DFT results

| crystal | symmetry | case | measured | functional | result |
|---|---|---|---|---|---|
| In3Au3N2Sb2 | P4mm | - | - | DFT (PBEsol) | lattice constant a 4.304 angstrom; c-axis lattice parameter 10.87 angstrom; density ρ 9.957 g/cm3; mean NN distance 2.381 angstrom; minimum distance from Sb to its nearest neighbors 3.027 angstrom; maximum distance from Sb to its first-shell neighbors 3.798 angstrom |
| TiNbRu2 intermetallic | P4/mmm | - | - | DFT (PBE) | formation energy per atom -0.48 eV per atom |
| ordered Hf0.5Zr0.5O2 | P4/nbm | fixed HfTiO4 cell | - | GLLB-SC | calculated lowest direct bandgap 6.545 eV |
| manganese sulfide (MnS) | Cmc21 | - | MnS (α, Fm-3m): ordered moment 5 μB (for Mn, 4.2 K) | HSE03 | largest on-site spin moment 4.317 μB |